| crystal | space group | method | energy of mixing from InP and AlP in the F-43m structure [meV/atom] |
|---|---|---|---|
| cubic Al3InP4 | P-43m, #215 | PBE | 12.65 |